Simulation summary

Mo(321) with adsorbed Al(CH3)2Cl was studied in detailed balance with unit sticking on RPBE//rev-vdW-DF2 (remark: the same calculation in rev-vdW-DF2 missed its lab check on binding energies; some starts fell apart, so it may be short-lived), where its log10 of the desorption rate constant in s⁻¹ (200 °C) equals 4.2, its log10 of the desorption rate constant in s⁻¹ (300 °C) equals 6.7 and its log10 of the desorption rate constant in s⁻¹ (400 °C) equals 8.4.